Simulation summary

Calculations on the band of the O-H stretch of hydrogen-bonded OH bonded to Si (one mode per cell) at the reacting site after the step O-HfI3* + NH3 → O-HfI2(NH2)* + HI (earlier: HfI4 binds at O-H and loses I as HI) on Q³ α-cristobalite SiO2(101) surface (4.9 SiOH nm⁻²) (cell area 1.6 nm²) with r2SCAN+rVV10 (remark: the product may have lower forms) yield a mean length of the bonds involved in the stretch of 0.993 Å, a Cartesian harmonic force constant k coupling the two atoms along their bond of 35.0 eV/Å² and a H···N H-bond distance of 1.82 Å.